First-principles data

According to hybrid DFT (HSE06), Sr8MgIn2 (Immm) (remark: doubtful: it includes the strain energy of another functional's geometry) has a formation energy from the elements of -0.15 eV per atom.
At the BEEF-vdW level, a neutral vacant Cu site (site 6 of 6) in Mg<sub>3</sub>Cu<sub>8</sub>In (Cm, No. 8) (36-atom cell) shows an average DOS within approximately ±0.4 eV of the Fermi level of 0.380 states/eV per atom.
According to vdW-DF3-opt2, S replacing Te (next to 3 Sb) in a sheet of ScSbSe<sub>2</sub>Te (1 in 6) (remark: doubtful) has an electron affinity of 4.26 eV.
According to DFT (PBEsol), a (11-20)-oriented surface of NaGdSe<sub>2</sub> (R-3m, No. 166) (8.3 Å film) has a γ<sub>surf</sub> of 0.73 J/m^2.
According to DFT (r2SCAN), K replacing Ba in BaTa<sub>4</sub>O<sub>6</sub> (P4/mmm, No. 123) (1 in 4) has an average DOS within approximately ±0.4 eV of the Fermi level of 0.182 states/eV per atom.
According to r2SCAN+SOC, a (010)-oriented surface of TaW<sub>2</sub>Mo (Immm, No. 71) (8.9 Å film) has a γ<sub>surf</sub> of 3.27 J/m^2.
According to DFT (PBEsol), Sc<sub>5</sub>Pt<sub>4</sub>Zn (P4/mmm, No. 123) has a calculated bandgap energy of 0.00 eV.
At the DFT (PBEsol) level, Be<sub>4</sub>SO<sub>3</sub> (Imma, No. 74) shows a hole effective mass m<sub>h</sub>* harmonically averaged over directions of 0.798 m_e, a highest zone-center phonon frequency of the computed cell of 890.3 cm⁻¹ and a median energy of optical excitations of 9.916 eV.
According to DFT (LDA), Ta replacing Zr in ZrGe (Pnma, No. 62) (1 in 16) (remark: doubtful: the average over energy may be far from the value at the Fermi level itself, and can even change the other way) has an average DOS within approximately ±0.4 eV of the Fermi level of 0.340 states/eV per atom.
According to DFT (LDA), Ga replacing Nb in fergusonite YNbO<sub>4</sub> (C2/c, No. 15) (1 in 4) (remark: doubtful: it includes the strain energy of another functional's geometry) has a substitution energy E<sub>sub</sub> of 8.70 eV.
At the DFT (LDA) level, Hf substituting for Zr in ZrNi2Al5 (C2/m) (1 in 4) (remark: doubtful) shows an average DOS within approximately ±0.4 eV of the Fermi level of 0.301 states/eV per atom.
According to TM, a neutral vacant C site (next to 3 Ta and 2 W) in Ta<sub>3</sub>W<sub>5</sub>C<sub>3</sub>N<sub>5</sub> (Pm, No. 6) (32-atom cell) has an average DOS within approximately ±0.4 eV of the Fermi level of 0.397 states/eV per atom.